Computed values

r2SCAN-D4/SMD//B3LYP-D4 run on cleavage of the Ge–O bond by HF in water for the Ge(OH)₃-OGe(OH)₃ cluster model of GeO₂, 3 further explicit waters, etchant at 1 mol/L, associative path (remark: this method missed its lab check; the change with temperature is unreliable) finished: log10 of the per-bond transition state theory rate in s⁻¹ at 80 °C in 1 M etchant = 7.8
r2SCAN-D4/SMD//B3LYP-D4 run on HF-mediated Si–O bond hydrolysis in Si(OH)₂F–OSi(OH)₃ (SiO₂ cluster model) in water, 3 further explicit waters, etchant at 1 mol/L, associative path (remark: this method missed its lab check; the change with temperature is unreliable) finished: log10 of the per-bond transition state theory rate in s⁻¹ at 80 °C in 1 M etchant = 1.3
r2SCAN-D4/SMD//B3LYP-D4 run on cleavage of the Si–O bond of SiH₃-OH by F⁻ in water, 3 further explicit waters, etchant at 1 mol/L, associative path (remark: this method missed its lab check; the change with temperature is unreliable; rough, as its top isn't a saddle) finished: log10 of the per-bond transition state theory rate in s⁻¹ at 80 °C in 1 M etchant = 0.2
ωB97M-V/C-PCM//B3LYP-D4 run on aqueous oxidation of the Si-Si bond of Si(OSiH3)2(SiH3)-SiH3 (a cluster model of silicon under its native oxide) by HO2⁻, 3 further explicit waters, etchant at 1 mol/L, multistep oxidation (remark: this method missed its lab check; the change with temperature is unreliable; rough, as its top isn't a saddle) finished: log10 of the per-bond transition state theory rate in s⁻¹ at 80 °C in 1 M etchant = 8.2
ωB97M-V/C-PCM//B3LYP-D4 run on aqueous cleavage of the Si-Si bond of SiH(OSiH3)2-SiH3 (a cluster model of silicon's native oxide) by F⁻, 3 further explicit waters, etchant at 1 mol/L, associative path (remark: this method missed its lab check; the change with temperature is unreliable; B3LYP-D4 and ωB97M-V disagree, so the saddle may be misplaced) finished: log10 of the per-bond transition state theory rate in s⁻¹ at 80 °C in 1 M etchant = 4.6
LC-ωPBE-D3(BJ)/SMD//B3LYP-D4 run on the aqueous cleavage of the Si-O bond of SiF3-OSi(CH3)3 (a cluster model of a silylated oxide or low-k film) by water (helped by H3PO4), 3 further explicit waters, etchant at 1 mol/L, associative path (remark: this method missed its lab check; the change with temperature is unreliable) finished: log10 of the per-bond transition state theory rate in s⁻¹ at 80 °C in 1 M etchant = 2.4, log10 of the per-bond transition state theory rate in s⁻¹ at 160 °C in 1 M etchant = 2.2
ωB97M-V/C-PCM//B3LYP-D4 run on Si-O hydrolysis step in acidic wet etching of SiO₂ (modeled by the Si(OSiH₃)₃-OH cluster) with aqueous H₃O⁺, 3 further explicit waters, etchant at 1 mol/L, associative path (remark: this method missed its lab check; the change with temperature is unreliable; probably too high, as the hydronium must stay beside the bond) finished: log10 of the per-bond transition state theory rate in s⁻¹ at 80 °C in 1 M etchant = 0.1, log10 of the per-bond transition state theory rate in s⁻¹ at 160 °C in 1 M etchant = 0.7
ωB97M-V/C-PCM//B3LYP-D4 run on oxidation by aqueous H₂O₂ of the Si–Si bond in silicon modeled as a Si(SiH₃)₂(OH)–SiH₃ cluster, 6 further explicit waters, etchant at 1 mol/L, multistep oxidation (remark: this method missed its lab check; the change with temperature is unreliable) finished: log10 of the per-bond transition state theory rate in s⁻¹ at 80 °C in 1 M etchant = -2.8
r2SCAN-D4/SMD//B3LYP-D4 run on wet-chemical oxidation of the Ge-Ge bond in a GeF₃-GeH₃ cluster representing germanium by aqueous PAA (peracetic acid), 3 further explicit waters, etchant at 1 mol/L, multistep oxidation (remark: this method missed its lab check; the change with temperature is unreliable; B3LYP-D4 and ωB97M-V disagree, so the saddle may be misplaced; ωB97M-V's barriers for Ge and SiGe are far above those from measured etch rates) finished: log10 of the per-bond transition state theory rate in s⁻¹ at 80 °C in 1 M etchant = 5.0
ωB97M-V/C-PCM//B3LYP-D4 run on the aqueous cleavage of the Si-N bond of Si(NH2)2-NH in the ring Si(NH2)2NH(SiH2NH) (a cluster model of silicon nitride) by OH⁻, 3 further explicit waters, etchant at 1 mol/L, associative path (remark: this method missed its lab check; the change with temperature is unreliable; ωB97M-V's Si-N barriers are far below those from measured etch rates) finished: log10 of the per-bond transition state theory rate in s⁻¹ at 80 °C in 1 M etchant = 3.4
LC-ωPBE-D3(BJ)/SMD//B3LYP-D4 run on aqueous cleavage of the Si-N bond of SiCl(OH)2-NHSiH3 (a cluster model of nitride with leftover Cl) by H3PO4, 3 further explicit waters, etchant at 1 mol/L, associative path (remark: this method missed its lab check; the change with temperature is unreliable; ωB97M-V's Si-N barriers are far below those from measured etch rates) finished: log10 of the per-bond transition state theory rate in s⁻¹ at 80 °C in 1 M etchant = 4.9, log10 of the per-bond transition state theory rate in s⁻¹ at 160 °C in 1 M etchant = 4.4
PBE0-D3(BJ)/SMD//B3LYP-D4 run on cleavage of the Al–O bond by H₃PO₄ in water for the Al(OH)₂(H₂O)-OAl(OH)₂(H₂O) cluster model of Al₂O₃, 3 further explicit waters, etchant at 1 mol/L, a path on which the metal first binds the new group (remark: this method missed its lab check; the change with temperature is unreliable; the metal has fewer neighbors than in many solids, so may react far more easily than its film; the metal may hold too few waters; ωB97M-V's barriers on metals are below measured ones; forms with a further bridge, which can be much lower, were left out) finished: log10 of the per-bond transition state theory rate in s⁻¹ at 80 °C in 1 M etchant = 6.0, log10 of the per-bond transition state theory rate in s⁻¹ at 160 °C in 1 M etchant = 7.3
LC-ωPBE-D3(BJ)/SMD//B3LYP-D4 run on Si(NH₂)F₂-N(SiH₃)₂ + H2O reaction in aqueous solution (Si–N cleavage, silicon nitride cluster model), 3 further explicit waters, in pure water, associative path (remark: this method missed its lab check; the change with temperature is unreliable; probably overstates the barrier, as another protonated group would leave first; ωB97M-V's Si-N barriers are far below those from measured etch rates) finished: base-10 logarithm of the per-bond Eyring rate (s⁻¹) in neat water at 80 °C = 5.7, base-10 logarithm of the per-bond Eyring rate (s⁻¹) in neat water at 160 °C = 6.0
LC-ωPBE-D3(BJ)/SMD//B3LYP-D4 run on rupture of the silicon–carbon bond of the low-k organosilicate model compound Si(OH)F₂-CH₃ by the F⁻ anion in an aqueous medium, 3 further explicit waters, etchant at 1 mol/L, associative path (remark: this method missed its lab check; the change with temperature is unreliable) finished: log10 of the per-bond transition state theory rate in s⁻¹ at 80 °C in 1 M etchant = -12.5
ωB97M-V/C-PCM//B3LYP-D4 run on hydrolysis of the Si–Ge bond in the SiGe cluster model SiH₃-GeH₃ by H2O in aqueous solution, 3 further explicit waters, in pure water, direct path with no adduct (remark: this method missed its lab check; the change with temperature is unreliable; ωB97M-V's barriers for Ge and SiGe are far above those from measured etch rates) finished: base-10 logarithm of the per-bond Eyring rate (s⁻¹) in neat water at 80 °C = -5.6, base-10 logarithm of the per-bond Eyring rate (s⁻¹) in neat water at 160 °C = -3.6
LC-ωPBE-D3(BJ)/SMD//B3LYP-D4 run on splitting of the Ge–H bond in GeH(GeH₃)₂–H (a cluster mimicking Ge) by molecular water under aqueous conditions, 3 further explicit waters, in pure water, direct path with no adduct (remark: this method missed its lab check; the change with temperature is unreliable; ωB97M-V's barriers for Ge and SiGe are far above those from measured etch rates) finished: base-10 logarithm of the per-bond Eyring rate (s⁻¹) in neat water at 80 °C = -16.6, base-10 logarithm of the per-bond Eyring rate (s⁻¹) in neat water at 160 °C = -12.7